| Crystal | Symmetry | Case | Method | Remark | Result |
|---|---|---|---|---|---|
| RuIrSi4 | R-3m | - | vdW-DF-cx | doubtful: it relaxed to a cell whose proportions differ from the given one's by over 8% | density of states within about 0.2 eV of the Fermi energy 0.412 states/eV per atom |
| cubic TiAl$_{3}$ | - | - | PET-OMat-S (machine-learned potential) | - | cell volume per atom 15.8 Å³/atom |
| PtPd$_{2}$NiSi$_{4}$ | Pm | - | PET-OMat-S (machine-learned potential) | - | cell volume per atom 14.4 Å³/atom |
| Ti$_{3}$VO$_{8}$ | P$\bar{4}$m2 | ε_[001] = -1.5%, uniaxial | DFT-PBE | - | theoretical bandgap energy 0.00 eV |